Computed values

Ti2CdAu [Pmm2] (3 + 3 superlattice) was studied in rMS-RPBEl, where its density of states within about 0.4 eV of the Fermi level equals 0.709 states/eV per atom. Within MACE-MPA-0 (machine-learned potential), Pt2Pd2Fe3Co3 [Pmn21] (2 + 2 superlattice) is found to have a bulk modulus of 173 GPa. Within PBEsol, Mn10FeCo [Cmmm] (2 + 2 superlattice) (remark: doubtful) is found to have a volume of 10.6 Å³ per atom. Eu2Li2Te2HF [P21/m] (2 + 2 superlattice) was studied in mBEEF (remark: doubtful: it includes the strain energy of another functional's geometry), where its energy of formation equals -1.77 eV per atom. Within r2SCAN+rVV10, Sn2ZnCdTe4 [P3m1] (2 + 2 superlattice) is found to have an energy of formation of -0.25 eV per atom. Cu2GeSSe2 [Cmc21] was studied in PET-OMat-S (machine-learned potential), where its volume equals 21.0 Å³ per atom. TiNi2Pt2 [P2/m] (1 + 1 superlattice) was studied in r2SCAN, where its energy of formation equals -0.25 eV per atom. MgVIrZn [F-43m] was studied in SevenNet-0 (machine-learned potential), where its highest zone-centre vibration of the computed cell equals 258.4 cm⁻¹.